formula, symmetry, case, method, remark, total magnetization of the cell [μB], maximum site-projected spin moment [μB]
VTiTaO6, P42nm, "neutral O interstitial, 36-atom cell", GGA-PBEsol, -, 6, 1.002
stannite Cu2CdGeTe4, -, "manganese on the copper site, 1 out of 8", r²SCAN+rVV10, "doubtful: the moment doesn't fit the electron count, so bands are partly filled on this k-mesh", 4.37, 4.385